Computed values

## Rb2CdF4 (I4/mmm)
r2SCAN+rVV10 results
dn_avg/dP: 5.69 10⁻³ per GPa
highest photoelastic stress coefficient: 2.72 per TPa
maximum acousto-optic figure of merit M_2 for longitudinal waves: 1.64 10⁻¹⁵ s³/kg
maximum Brillouin figure of merit n⁷p²/(ρv): 38.1 10⁻⁹ m² s/kg

## TiCo₂Rh (P4/mmm, tetragonal)
DFT-r2SCAN results
current spin polarization: -48 %
lowest Drude plasma frequency in any crystal direction: 4.16 eV
highest Drude plasma frequency along any direction: 4.29 eV
bulk resistivity times mean free path, ρ_0λ: 12.1 10⁻¹⁶ Ω m²
ρ_0λ along the optimal transport axis: 12.1 10⁻¹⁶ Ω m²
ρλ figure of merit along the least favorable axis: 12.1 10⁻¹⁶ Ω m²